Computed values

Within MACE-MPA-0 (machine-learned potential), orthorhombic Hf2 N3 W2 (space group Imm2) (-2% biaxial strain in the (010) plane) is found to have a strain-induced change in total energy of 16.45 meV atom⁻¹ and a mean in-plane stress (negative in compression) of -11.54 GPa. Within hybrid DFT (HSE06), tetragonal Co1 Mo1 Ru3 Ti3 (space group P4mm) (+3% biaxial strain in the (100) plane) (remark: doubtful) is found to have a strain-induced change in total energy of 34.34 meV atom⁻¹ and a mean in-plane stress (negative in compression) of 12.50 GPa. rhombohedral Al2 Mn1 O6 Ti1 (space group R3) (+0.5% biaxial strain in the (0001) plane) was studied in SevenNet-l3i5 (machine-learned potential) (remark: not the ground state), where its strain-induced change in total energy equals 0.650 meV atom⁻¹ and its mean in-plane stress (negative in compression) equals 2.104 GPa. Within DFT-PBEsol, ZnSiO3 (space group Ibam) (+2% uniaxial strain along [001], other dimensions held) is found to have a strain-induced change in total energy of 5.289 meV atom⁻¹ and a uniaxial stress (tension positive) of 5.990 GPa. Within DFT-PBEsol, orthorhombic Fe5 Pd4 Ru1 (space group Cmmm) (-3% biaxial strain in the (100) plane, other dimensions held) (remark: doubtful) is found to have a strain-induced change in total energy of 36.26 meV atom⁻¹. Within DFT (r2SCAN), rhombohedral Mg1 Pb4 S5 (space group R-3m) (-1% uniaxial strain along [11-20]) is found to have a strain-induced change in total energy of 0.518 meV atom⁻¹ and a uniaxial stress (tension positive) of -0.639 GPa. Fe3CoPtNi7 (space group Pmmm) (+1% biaxial strain in the (001) plane) was studied in MACE-MPA-0 (machine-learned potential), where its strain-induced change in total energy equals 1.915 meV atom⁻¹ and its mean in-plane stress (negative in compression) equals 2.562 GPa. rhombohedral Mg2 O8 Sb2 Sr1 (space group R-3) (+2.25% biaxial strain in the (0001) plane, other dimensions held) was studied in PET-MAD-S 1.6 (machine-learned potential), where its strain-induced change in total energy equals 9.392 meV atom⁻¹ and its mean in-plane stress (negative in compression) equals 4.776 GPa. cubic Co1 Ni3 Se4 (space group P-43m) (-1.5% biaxial strain in the (110) plane) was studied in MACE-MPA-0 (machine-learned potential), where its strain-induced change in total energy equals 1.978 meV atom⁻¹ and its mean in-plane stress (negative in compression) equals -1.172 GPa. monoclinic C2 Cr3 Mo1 Nb1 (space group Cm) (+2% uniaxial strain along [001]) was studied in DFT-PBEsol, where its strain-induced change in total energy equals 2.485 meV atom⁻¹ and its uniaxial stress (tension positive) equals 3.963 GPa. γ′-TiCo3 (+2.4% uniaxial strain along [111], other dimensions held) was studied in EAM (force field), where its strain-induced change in total energy equals 5.974 meV atom⁻¹ and its uniaxial stress (tension positive) equals 6.177 GPa. Within DFT (r2SCAN), tetragonal As4 Ca2 Ir3 (space group P4mm) (+0.75% uniaxial strain along [001]) is found to have a strain-induced change in total energy of 0.379 meV atom⁻¹ and a uniaxial stress (tension positive) of 0.800 GPa. Within PET-OMat-S (machine-learned potential), triclinic Ga1 S2 Se4 Y3 (space group P1) (+3.6% biaxial strain in the (001) plane, other dimensions held) is found to have a strain-induced change in total energy of 23.56 meV atom⁻¹ and a mean in-plane stress (negative in compression) of 3.808 GPa. tetragonal Al1 Au5 (space group P4/mmm) (+0.8% biaxial strain in the (001) plane) was studied in SevenNet-l3i5 (machine-learned potential), where its strain-induced change in total energy equals 0.510 meV atom⁻¹ and its mean in-plane stress (negative in compression) equals 0.594 GPa. Within r²SCAN+rVV10, monoclinic Hf1 Re2 S3 Se2 Te1 (space group Cm) (-2.4% biaxial strain in the (001) plane, other dimensions held) (remark: doubtful: two programs disagree under rev-vdW-DF2) is found to have a strain-induced change in total energy of 16.78 meV atom⁻¹. Within MACE-MPA-0 (machine-learned potential), orthorhombic Cu3 Ni2 (space group Immm) (+2% biaxial strain in the (100) plane, other dimensions held) is found to have a strain-induced change in total energy of 9.757 meV atom⁻¹ and a mean in-plane stress (negative in compression) of 6.457 GPa. Within PET-OMAD-S+D3(BJ) (machine-learned potential), orthorhombic Cs1 Hg1 Se3 Y1 (space group Cmcm) (-0.75% uniaxial strain along [010]) is found to have a strain-induced change in total energy of 0.159 meV atom⁻¹ and a uniaxial stress (tension positive) of -0.235 GPa. Within PET-OMat-S (machine-learned potential), rhombohedral Mn2 O6 Ti1 Zn1 (space group R3) (+1.5% biaxial strain in the (0001) plane) is found to have a strain-induced change in total energy of 4.723 meV atom⁻¹ and a mean in-plane stress (negative in compression) of 4.618 GPa. monoclinic Cu2 Ga4 In1 (space group C2/m) (-1.5% biaxial strain in the (100) plane) was studied in PET-OMAD-S (machine-learned potential), where its strain-induced change in total energy equals 1.866 meV atom⁻¹ and its mean in-plane stress (negative in compression) equals -1.209 GPa. Within r²SCAN+rVV10, alpha-MoO3 (space group Pnma) (+0.8% biaxial strain in the (100) plane) is found to have a strain-induced change in total energy of 1.049 meV atom⁻¹ and a mean in-plane stress (negative in compression) of 1.843 GPa. Within PET-OMat-S (machine-learned potential), orthorhombic Au1 Cu1 Zn2 (space group Pmmn) (-2.4% biaxial strain in the (001) plane, other dimensions held) is found to have a strain-induced change in total energy of 13.41 meV atom⁻¹ and a mean in-plane stress (negative in compression) of -6.617 GPa. rhombohedral As3 B5 P1 Sb1 (space group R3m) (-1% biaxial strain in the (0001) plane) was studied in DFT-PBEsol, where its strain-induced change in total energy equals 3.200 meV atom⁻¹ and its mean in-plane stress (negative in compression) equals -3.645 GPa. tetragonal Ca4 O5 Zn1 (space group I4) (+1.5% biaxial strain in the (001) plane, other dimensions held) was studied in DFT (r2SCAN), where its strain-induced change in total energy equals 4.966 meV atom⁻¹ and its mean in-plane stress (negative in compression) equals 4.206 GPa. Within optB88-vdW, monoclinic Ca2 N1 Sb1 Zn1 (space group P21/m) (+1% biaxial strain in the (100) plane) is found to have a strain-induced change in total energy of 1.510 meV atom⁻¹ and a mean in-plane stress (negative in compression) of 1.068 GPa.